First-principles data

According to vdW-DF-cx, rhombohedral InAlO3 (R-3c) has a min. optical phonon freq. at Γ (imag. as negative) of -116.0 cm⁻¹.

At the r²SCAN+D3(BJ) level, calomel (mercury(I) chloride) (on the lattice of HgBr) shows a min. optical phonon freq. at Γ (imag. as negative) of 38.51 cm⁻¹.